compound; space group; case; functional; remark; result
Mo3Ru4Zn; R-3m; -; PBEsol; doubtful: the cell is unstable against strain in DFT; "elastic constant C11 408.9 GPa; elastic constant C12 264.8 GPa; elastic constant C13 181.4 GPa; elastic constant C33 454.0 GPa; elastic constant C44 -73.01 GPa"
LiAuCl2; R-3m; -; PBEsol; -; "elastic constant C11 30.71 GPa; elastic constant C12 12.74 GPa; elastic constant C13 21.16 GPa; elastic constant C33 144.1 GPa; elastic constant C44 0.95 GPa"
LaHg2Al; Fm-3m; -; LDA; -; "elastic constant C11 85.19 GPa; elastic constant C12 69.50 GPa; elastic constant C44 -0.69 GPa"
Rb2I3BrF2; I4mm; on the lattice of Cs2I3BrF2; PBEsol; -; "elastic constant C11 7.28 GPa; elastic constant C12 7.53 GPa; elastic constant C13 2.79 GPa; elastic constant C33 50.49 GPa; elastic constant C44 -1.67 GPa"
NbAg3; Fm-3m; -; MACE-MPA-0 (machine-learned potential); -; "elastic constant C11 100.3 GPa; elastic constant C12 102.5 GPa; elastic constant C44 80.64 GPa"
TaMo2Ni; R-3m; -; PET-OMat-S (machine-learned potential); -; "elastic constant C11 193.6 GPa; elastic constant C12 298.8 GPa; elastic constant C13 114.9 GPa; elastic constant C33 357.5 GPa; elastic constant C44 -120.5 GPa"
copper carbodiimide; P63/mmc; -; PBEsol; doubtful: the cell is unstable against strain in DFT; "elastic constant C11 102.9 GPa; elastic constant C12 119.2 GPa; elastic constant C13 101.5 GPa; elastic constant C33 376.4 GPa; elastic constant C44 20.24 GPa"
LuPd2Sb; Fm-3m; -; r²SCAN; doubtful: the cell is unstable against strain in DFT; "elastic constant C11 109.3 GPa; elastic constant C12 129.8 GPa; elastic constant C44 49.61 GPa"
TiRhAgSn; F-43m; -; HSE06; doubtful: the cell is unstable against strain in DFT; "elastic constant C11 149.4 GPa; elastic constant C12 165.2 GPa; elastic constant C44 47.31 GPa"
SnZnSSe; R3m; -; PET-MAD-S 1.6 (machine-learned potential); doubtful: the cell is unstable against strain in DFT; "elastic constant C11 65.37 GPa; elastic constant C12 34.71 GPa; elastic constant C13 26.20 GPa; elastic constant C33 53.89 GPa; elastic constant C44 -23.55 GPa"
V2Rh; I4/mmm; -; SevenNet-0 (machine-learned potential); -; "elastic constant C11 254.6 GPa; elastic constant C12 217.0 GPa; elastic constant C13 178.4 GPa; elastic constant C33 289.5 GPa; elastic constant C44 -7.08 GPa"
MnIr2Ge; Fm-3m; -; PET-OMat-S (machine-learned potential); -; "elastic constant C11 141.4 GPa; elastic constant C12 221.3 GPa; elastic constant C44 69.85 GPa"
Fe2AlS2; I4/mmm; -; PET-OMat-S (machine-learned potential); -; "elastic constant C11 109.0 GPa; elastic constant C12 83.38 GPa; elastic constant C13 27.52 GPa; elastic constant C33 54.86 GPa; elastic constant C44 -4.38 GPa"
PbSi5CGe5; P3m1; -; PET-OMAD-S (machine-learned potential); doubtful: it relaxed to a cell whose proportions differ from the given one's by over 8%; "elastic constant C11 95.78 GPa; elastic constant C12 46.63 GPa; elastic constant C13 62.25 GPa; elastic constant C33 105.9 GPa; elastic constant C44 -30.97 GPa"
MgCoFe2B; P4/mmm; -; r²SCAN; doubtful: the cell is unstable against strain in DFT; "elastic constant C11 151.6 GPa; elastic constant C12 152.3 GPa; elastic constant C13 68.19 GPa; elastic constant C33 263.6 GPa; elastic constant C44 41.64 GPa"
Cr2CoGe; P4/mmm; -; MACE-MPA-0 (machine-learned potential); doubtful: the cell is unstable against strain in DFT; "elastic constant C11 125.7 GPa; elastic constant C12 147.6 GPa; elastic constant C13 131.4 GPa; elastic constant C33 251.4 GPa; elastic constant C44 109.9 GPa"
Ba2GaO3Br; P4/nmm; -; r²SCAN; doubtful: the cell is unstable against strain in DFT; "elastic constant C11 111.3 GPa; elastic constant C12 67.60 GPa; elastic constant C13 15.61 GPa; elastic constant C33 -3.90 GPa; elastic constant C44 27.26 GPa"
Ni2AuBi; F-43m; -; MACE-MPA-0 (machine-learned potential); -; "elastic constant C11 95.27 GPa; elastic constant C12 115.1 GPa; elastic constant C44 -5.68 GPa"
Pb2CdSeO6; Fm-3m; -; PBEsol; doubtful: the cell is unstable against strain in DFT; "elastic constant C11 229.3 GPa; elastic constant C12 96.48 GPa; elastic constant C44 -100.5 GPa"
Cs2LiGaF6; Fm-3m; -; PET-MAD-S 1.6 (machine-learned potential); doubtful: the cell is unstable against strain in DFT; "elastic constant C11 32.83 GPa; elastic constant C12 49.14 GPa; elastic constant C44 35.68 GPa"
BaLiSi; P63/mmc; on the lattice of BaZnSi; MACE-MPA-0 (machine-learned potential); -; "elastic constant C11 35.13 GPa; elastic constant C12 34.80 GPa; elastic constant C13 19.98 GPa; elastic constant C33 71.27 GPa; elastic constant C44 12.07 GPa"
Pt2Ni3; I4/mmm; on the lattice of Pt2Ag3; EAM (force field); -; "elastic constant C11 -39.04 GPa; elastic constant C12 -123.8 GPa; elastic constant C13 -181.6 GPa; elastic constant C33 -272.7 GPa; elastic constant C44 8.80 GPa"
LaBiO3; P-3m1; -; MACE-MPA-0 (machine-learned potential); -; "elastic constant C11 173.2 GPa; elastic constant C12 129.6 GPa; elastic constant C13 81.35 GPa; elastic constant C33 145.7 GPa; elastic constant C44 -4.90 GPa"
TaTi5Co2; P-4m2; -; r²SCAN; doubtful: the cell is unstable against strain in DFT; "elastic constant C11 192.5 GPa; elastic constant C12 141.6 GPa; elastic constant C13 130.6 GPa; elastic constant C33 240.5 GPa; elastic constant C44 -34.09 GPa"